Calculated properties

1. monoclinic Cu$_{2}$ZnSiS$_{2}$Te$_{2}$ [C2], +0.75% biaxial strain parallel to (001): r²SCAN strain-induced change in total energy 0.815 meV/atom, half-trace of the in-plane stress tensor (compression negative) 0.791 GPa
2. TiSi2-type RuAl$_{2}$, -2% biaxial strain parallel to (001): rSCAN strain-induced change in total energy 14.15 meV/atom, half-trace of the in-plane stress tensor (compression negative) -8.606 GPa
3. tetragonal MgCdZn$_{2}$S$_{4}$ [I-42m], uniaxial [110] strain of -1.5%: r²SCAN strain-induced change in total energy 1.153 meV/atom, uniaxial stress (+ tensile, − compressive) -1.143 GPa
4. rhombohedral ScIn$_{2}$AlN$_{4}$ [R-3m], (0001) biaxial strain, ε$_{∥}$ = +3.6%, ε$_{⊥}$ = 0: vdW-DF-cx strain-induced change in total energy 41.43 meV/atom, half-trace of the in-plane stress tensor (compression negative) 14.79 GPa
5. rhombohedral LaZnPO [R-3m], uniaxial [11-20] strain of -3%: r²SCAN strain-induced change in total energy 8.004 meV/atom, uniaxial stress (+ tensile, − compressive) -4.638 GPa
6. monoclinic In$_{2}$GaAlAs$_{3}$P [Cm], -2% biaxial strain parallel to (001): MACE-MPA-0+D3(BJ) (machine-learned potential) strain-induced change in total energy 5.820 meV/atom, half-trace of the in-plane stress tensor (compression negative) -1.907 GPa
7. tetragonal WMn$_{2}$Pt [P4/mmm], uniaxial [110] strain of -0.8%: PET-OMat-S (machine-learned potential) strain-induced change in total energy 0.133 meV/atom, uniaxial stress (+ tensile, − compressive) -0.253 GPa
8. zinc-blende mercuric telluride, +1.5% biaxial strain parallel to (110): vdW-DF3-opt2 strain-induced change in total energy 2.790 meV/atom, half-trace of the in-plane stress tensor (compression negative) 0.857 GPa
9. alpha-magnesium sesquicarbide, -2.4% biaxial strain parallel to (001): r²SCAN strain-induced change in total energy 9.215 meV/atom, half-trace of the in-plane stress tensor (compression negative) -4.869 GPa
10. Bi2Se2IBr [Pm], +0.8% uniaxial strain along [001]: DFT-LDA strain-induced change in total energy 0.192 meV/atom, uniaxial stress (+ tensile, − compressive) 0.258 GPa
11. monoclinic Li$_{2}$ThSnSe$_{4}$ [P2/m], -2% biaxial strain parallel to (001): GGA-PBEsol strain-induced change in total energy 4.523 meV/atom, half-trace of the in-plane stress tensor (compression negative) -1.551 GPa
12. monoclinic Ag$_{2}$Sc$_{2}$S$_{3}$Se [C2], -1% biaxial strain parallel to (001): r²SCAN strain-induced change in total energy 0.688 meV/atom, half-trace of the in-plane stress tensor (compression negative) -0.433 GPa
13. ThNBr [P4/nmm], -1.5% biaxial strain in the (001) plane, other dimensions held: PET-OMat-S (machine-learned potential) (remark: doubtful: it relaxed to a cell whose proportions differ from the given one's by over 8%) strain-induced change in total energy 6.083 meV/atom, half-trace of the in-plane stress tensor (compression negative) -2.740 GPa
14. BaSrCa2P2O [I4mm], +0.5% uniaxial strain along [001]: GGA-PBEsol strain-induced change in total energy 0.158 meV/atom, uniaxial stress (+ tensile, − compressive) 0.421 GPa
15. AlB2N3 [Cmc21], +3% biaxial strain in the (001) plane, other dimensions held: GGA-PBEsol strain-induced change in total energy 29.94 meV/atom, half-trace of the in-plane stress tensor (compression negative) 21.07 GPa
16. orthorhombic CdZnSeTe [Pmm2], +1% biaxial strain parallel to (001): SOGGA strain-induced change in total energy 0.788 meV/atom, half-trace of the in-plane stress tensor (compression negative) 0.523 GPa